Computed values

When B trapped at a vacancy of Al in Ni2Al3 (P-3m1) (the lowest of the inequivalent Al sites, B next to 6 Ni and 6 Al) is calculated with DFT (r2SCAN), the shortest B-Ni distance is 2.25 Å, the shortest B-Al distance is 2.88 Å and the distance of B from the nearest ideal Al site (a vacated one) is 0.00 Å.